At the r2SCAN+rVV10 level, triclinic C₆H₄S₄ [P1̄, #2] (under 1.5 GPa) (remark: doubtful) shows a conduction-band effective mass of 2.36 m₀.
According to HSE06+D3(BJ), monoclinic C₂₀H₁₂F₂N₄O₄ [Cc, #9] (remark: doubtful: the cells may differ in a second way, such as a distortion that only some of them made, so their differences needn't come from the stated change) has a conduction-band effective mass of 5.43 m₀.